Compound; Space group; Case; Theory; Remark; Result
Zr2NiGe2 (001) surface; No. 12; 8.5 Å slab; HSE06; -; vacuum work function 3.66 eV
CdSe; R3m; neutral Cd vacancy (site 3 of 3), 24-atom cell; BLYP+D3(BJ); doubtful: the moment doesn't fit the electron count, so bands are partly filled on this k-mesh; "M_tot per cell 0.873 μ_B; highest spin moment of any atom 0.182 μ_B"
CaLa2ThN4 (100) surface; No. 139; 10.2 Å slab; PET-OMat-S (machine-learned potential); -; specific surface energy 0.62 J/m^2
Mn2Fe2Co3Ni9; Pmm2; -; PET-OMat-S (machine-learned potential); -; formation energy per atom -0.06 eV atom⁻¹
MgAsTe2Br; C2/m; -; MACE-MPA-0 (machine-learned potential); -; bulk modulus B0 14 GPa
WCu4Al3; -; (110)-oriented film, roughly 8 angstroms thick; optB86b-vdW; -; density of states within about 0.2 eV of the Fermi energy 0.250 states/eV per atom
CaMgCu (110) surface; No. 14; 8.3 Å slab; PBEsol; -; density of states within about 0.2 eV of the Fermi energy 0.599 states/eV per atom
CdZnO2; Pna21; Ga substituting for Cd, 1 in 8; r²SCAN+D3(BJ)-ATM; -; "calculated largest gap near EF 0.501 eV; calculated energy gap between occupied and unoccupied states 0.000 eV"
ZrNbCN; No. 25; Se_{N} center (next to 4 Nb and 2 Zr), substitution level 1/8; HISS; -; density of states within about 0.4 eV of the Fermi energy 0.201 states/eV per atom
SrIr2In2; I4/mmm; -; r²SCAN; -; "lattice parameter a 4.505 Å; lattice parameter c 11.07 Å; mass per unit volume 10.37 g cm⁻³; average nearest-neighbor distance 2.746 Å; minimum nearest-neighbour distance 2.424 Å"
Hf2NiSi2; P4/mbm; -; SCAN; -; density of states within about 0.4 eV of the Fermi energy 0.363 states/eV per atom
KTbS2; R-3m; -; PBEsol+SOC; -; "highest spin moment of any atom 5.712 μ_B; largest orbital moment magnitude on any atom 1.281 μ_B"